Formula, Symmetry, System, Theory, Cleavage energy E_cl [J m-2]
Cu₂Bi₂O₂SSe, "P4mm, #99", "2D sheet, number of layers: 3", r²SCAN+D3(BJ), 2.73